Calculated properties

a V_O–H complex near the m-HfO2(001)/a-SiO2 interface (5.9 Å into the monoclinic HfO2 from interface 1) was studied in HSE (remark: one site in one model; includes a wider rearrangement of the stack; its depth differs with its charge; not checked against measurements), where its binding energy (positive if bound) relative to interstitial H 4.7 Å into the monoclinic HfO2 (Fermi level at the CBM of monoclinic HfO2) equals 0.27 eV.
Within ωB97M-V/SMD//B3LYP-D4, the fourth transition state in the aqueous cleavage of the Si-N bond of Si(NH2)2(OH)-NHSiH3 (a cluster model of silicon nitride) by acid hydrolysis with H3O⁺ (2 further explicit waters, etchant at 1 mol/L, associative path; at this point: 2 H transfers) is found to have a Si-N Wiberg bond order (bond to the leaving group) of 0.57, an intrinsic atomic orbital charge on the central Si of 1.75 e and an intrinsic atomic orbital charge on the leaving N of -1.09 e.